Computed values

Q: What does r2SCAN+rVV10 give for Ca$_{4}$SbI$_{5}$ (space group C2/m) (without spin polarization)?
A: The crystal density is 4.02 g/cm^3 and the cohesive energy is 3.61 eV atom⁻¹.

Q: What does DFT-r2SCAN give for CeRuGe (space group P4/nmm)?
A: The crystal density is 8.25 g/cm^3, the energy relative to competing phases is 13 meV/atom, the cohesive energy is 5.44 eV atom⁻¹ and the D(E$_{F}$) is 1.12 per eV per atom.

Q: What does DFT-r2SCAN give for NbMoAs$_{2}$S$_{4}$ (space group P2/m)?
A: The crystal density is 4.66 g/cm^3, the energy relative to competing phases is 38 meV/atom, the cohesive energy is 4.49 eV atom⁻¹ and the D(E$_{F}$) is 0.28 per eV per atom.

Q: What does DFT-r2SCAN give for K$_{2}$AsF$_{5}$ (space group Cmcm)?
A: The crystal density is 3.29 g/cm^3, the energy relative to competing phases is -34 meV/atom and the cohesive energy is 3.81 eV atom⁻¹.

Q: What does DFT-r2SCAN give for SrAl$_{2}$S$_{4}$ (space group P2$_{1}$)?
A: The crystal density is 2.58 g/cm^3, the energy relative to competing phases is 37 meV/atom and the cohesive energy is 4.64 eV atom⁻¹.

Task: estimate the DFT-r2SCAN result for Ca$_{3}$Sb$_{2}$ (space group Pnma).
Answer: crystal density 3.74 g/cm^3, energy relative to competing phases -1 meV/atom and cohesive energy 3.49 eV atom⁻¹

Task: estimate the DFT-r2SCAN result for Mg$_{4}$B$_{6}$O$_{13}$ (space group I$\bar{4}$3m).
Answer: crystal density 2.94 g/cm^3, energy relative to competing phases 12 meV/atom and cohesive energy 6.29 eV atom⁻¹

Task: estimate the DFT-PBE result for SrAlF5 (space group C2/c).
Answer: crystal density 3.29 g/cm^3, energy relative to competing phases 13 meV/atom and cohesive energy 5.25 eV atom⁻¹